DFT results

Na2HgSI (P4/mmm) | PET-OMAD-S (machine-learned potential) (remark: doubtful: the cell and its end members may not have kept one structure) | energy relative to the composition-weighted average of Na3SI and Hg3SI in their Pm-3m forms: -66.12 meV/atom